DFT results

At the PBEsol on HSE06 geometries level, S on N's site next to a vacancy of N in wurtzite GaN (P63mc) (charge +1, spin 1/2, about C1 symmetry, nucleus: Ga with 4 N at 1.94 to 1.95 Å, 3.16 Å from the atom with the most spin) (remark: the isotropic part lacks core polarization) shows an isotropic ⁶⁹Ga hyperfine coupling a of 61.8 MHz and an axial ⁶⁹Ga hyperfine coupling b (A∥ = a + 2b) of 4.07 MHz.